{"formula": "rhombohedral GaSiSe", "sg": "#166", "xc": "r²SCAN+D4", "density [g/cc]": 4.21, "energy relative to the most stable decomposition products [meV per atom]": 3}
{"formula": "tetragonal NbW2GeSi5", "sg": "#107", "xc": "DFT-r2SCAN", "density [g/cc]": 8.85, "energy relative to the most stable decomposition products [meV per atom]": 55, "cohesive energy per atom [eV per atom]": 5.81, "N(E_F) [per eV per atom]": 0.20}
{"formula": "tetragonal copper mercury titanium selenide (Cu2HgTiSe4)", "sg": "#111", "xc": "DFT-r2SCAN", "shear modulus G [GPa]": 19, "Young modulus [GPa]": 47}
{"formula": "tetragonal YTiOF5", "sg": "#107", "xc": "DFT-r2SCAN", "density [g/cc]": 2.99, "energy relative to the most stable decomposition products [meV per atom]": 83, "cohesive energy per atom [eV per atom]": 5.95}
{"formula": "spinel ZnFe2O4", "sg": "Fd-3m", "observed": "formation enthalpy -1171.6 kJ/mol (298 K)", "xc": "r²SCAN+U", "formation energy from the elements [eV per atom]": -1.71}
{"formula": "monoclinic potassium indium bromide (KInBr2)", "sg": "#11", "xc": "r²SCAN+rVV10", "average volume per atom [Å³ per atom]": 41.4}
{"formula": "monoclinic YGeO2(AsO4)", "sg": "#11", "xc": "DFT-r2SCAN", "density [g/cc]": 4.96, "energy relative to the most stable decomposition products [meV per atom]": 184, "cohesive energy per atom [eV per atom]": 5.27}
{"formula": "monoclinic zinc scandium hafnium nitride (ZnSc8Hf6N15)", "sg": "#12", "case": "wavelength: 633, thickness: 10", "xc": "PBEsol, from the optical spectrum", "plasma frequency of the conduction electrons [eV]": 4.75}